Hf2Ti4PdSb (space group Pm) by GGA-PBEsol => speed of sound (longitudinal, polycrystalline) 4.825 km/s, polycrystalline shear wave velocity 2.571 km/s, elastic Debye temperature θ_D 328.8 K
Co3Si (space group I4/mmm) by r²SCAN => speed of sound (longitudinal, polycrystalline) 6.759 km/s, polycrystalline shear wave velocity 3.605 km/s, elastic Debye temperature θ_D 545.2 K
Y2Ni8InSnAl4 (space group C2/m) by r²SCAN => speed of sound (longitudinal, polycrystalline) 4.726 km/s, polycrystalline shear wave velocity 2.537 km/s, elastic Debye temperature θ_D 337.9 K
orthorhombic Fe5Ni6Cu (space group Cmmm) by GGA-PBEsol => speed of sound (longitudinal, polycrystalline) 6.173 km/s, polycrystalline shear wave velocity 3.324 km/s, elastic Debye temperature θ_D 500.0 K
orthorhombic Nb3W6TaMo2 (space group Immm) by GGA-PBEsol => speed of sound (longitudinal, polycrystalline) 5.354 km/s, polycrystalline shear wave velocity 2.820 km/s, elastic Debye temperature θ_D 371.5 K
tetragonal Ta4Ru2NiPdSn4 (space group I-4) by GGA-PBEsol => speed of sound (longitudinal, polycrystalline) 4.861 km/s, polycrystalline shear wave velocity 2.525 km/s, elastic Debye temperature θ_D 315.9 K
orthorhombic Li6Be3SiGe2 (space group Imm2) by r²SCAN => speed of sound (longitudinal, polycrystalline) 7.206 km/s, polycrystalline shear wave velocity 4.670 km/s, elastic Debye temperature θ_D 662.8 K
cubic inverse perovskite Ca3GeO by MACE-MPA-0+D3(BJ) (machine-learned potential) => speed of sound (longitudinal, polycrystalline) 6.141 km/s, polycrystalline shear wave velocity 3.818 km/s, elastic Debye temperature θ_D 453.7 K
cubic MnRuNiGa (space group F-43m) by MACE-MPA-0 (machine-learned potential) => speed of sound (longitudinal, polycrystalline) 5.449 km/s, polycrystalline shear wave velocity 2.698 km/s, elastic Debye temperature θ_D 381.5 K
Mg2Y3ScPd6 (space group I4mm) by GGA-PBEsol => speed of sound (longitudinal, polycrystalline) 4.480 km/s, polycrystalline shear wave velocity 2.162 km/s, elastic Debye temperature θ_D 273.2 K
monoclinic Y5Rh2O12 (space group C2/m) by r²SCAN => speed of sound (longitudinal, polycrystalline) 6.766 km/s, polycrystalline shear wave velocity 3.537 km/s, elastic Debye temperature θ_D 500.0 K
cubic Co4GaSe8 (space group F-43m) by PET-OMat-S (machine-learned potential) => speed of sound (longitudinal, polycrystalline) 4.070 km/s, polycrystalline shear wave velocity 2.198 km/s, elastic Debye temperature θ_D 268.3 K